DFT results

With BEEF-vdW, we obtain for Pt_Al in ZnAl2O4 spinel (1 out of 8) (remark: doubtful) a calculated widest gap near the Fermi level of 1.369 eV. Calculations on a 2D sheet of Zr4SnSe10 with PBEsol yield a calculated widest gap near the Fermi level of 0.256 eV and a calculated gap between filled and empty levels of 0.256 eV.